compound & theory & remark & exchange rate per path for step descent at 25 °C [s⁻¹] & exchange rate per path for step descent at 100 °C [s⁻¹] & exchange rate per path for step descent at 250 °C [s⁻¹] & exchange rate per path for step descent at 400 °C [s⁻¹] \\
\hline
a single Rh adatom at a B step (with a triangular microfacet), with Zn in every second site of its edge, of Rh(111) & transition-state theory on RPBE with PBEsol's prefactor & the same calculation in r2SCAN+rVV10 missed its lab check on barriers; the adatom is metastable, as it's lower once it enters or rearranges the surface; the added element's arrangement is assumed; the prefactor is assumed, and may be tenfold off & 3.2e+07 & 3e+08 & 3.9e+09 & 1.6e+10 \\